First-principles data

Q: What does rev-vdW-DF2 give for the band of the bend of CH bonded to two C and Zr (mixed with the C-C stretch of CH bonded to two C and Zr; the highest in wavenumber of 6 such; 2 modes per cell) at the reacting site after the step O-SiMe3* + ZrCp(NMe2)3 → O-Zr(C5H5)(NMe2)2* + SiMe3(NMe2) (earlier: SiMe3(NMe2) binds at O-H and loses NMe2 as HNMe2) on SiO₂(101) (α-cristobalite, 4.9 single silanols/nm²) (1.6 nm² cell) (remark: such values missed their lab check in r2SCAN+rVV10; the product may have lower forms)?
A: The intensity-weighted harmonic frequency ΣI_iω_i/ΣI_i is 1428 1/cm.